Computed values

| Crystal | Space group | Case | Functional | Remark | Result |
|---|---|---|---|---|---|
| monoclinic SrMgB2O5 | P21/c | Li_Sr defect, in the growth regime where the defect forms most readily | r2SCAN with HSE06 band edges | further charges may be stable | formation energy in the 0 charge state with the Fermi level at the valence band maximum 2.05 eV; formation energy in the -1 charge state with the Fermi level at the valence band maximum 4.00 eV |
| W0.65Pt0.35Se2 | P63/mmc | statistically disordered mixed crystal | r2SCAN+rVV10 | The cell didn't keep the structure that is given, since its atoms moved up to 1.4 Å from their sites, so its values are those of a distorted form | volume per atom 22.1 Å³ per atom |
| monoclinic TiVO4(1 0 -1) surface | P21/c | terminated by 2 O over TiV, from the bulk band edges | hybrid DFT (HSE06) | - | VBM depth below vacuum 8.16 eV |
| α-BaZr(PO4)2(1 0 1) surface | - | terminated by O over O and 2 O, from the bulk band edges | hybrid DFT (HSE06) | - | electron affinity 2.43 eV |
| triclinic trizinc diborate (Zn3(BO3)2) | P-1 | (1 1 0) face, terminated by ZnO over ZnO2, from the bulk band edges | hybrid DFT (HSE06) | - | electron affinity 3.13 eV |
| TiAl3 | I4/mmm | (118) surface, ending in TiAl3 over TiAl3 | DFT (r2SCAN) | - | specific surface energy 1.55 J/m² |
| orthorhombic YScCu(1 0 0) surface | Pnma | terminated by Cu over Sc | DFT (r2SCAN) | - | half the trace of the surface stress tensor (tensile positive) 0.8 N/m |
| Cs2Te2 | Pbam | Te vacancy, in the growth that favours it most | r2SCAN+rVV10 with HSE06 band edges | - | formation energy in the 0 charge state with the Fermi level at the valence band maximum 0.63 eV; formation energy in the -1 charge state with the Fermi level at the valence band maximum 2.04 eV; formation energy in the -2 charge state with the Fermi level at the valence band maximum 3.79 eV |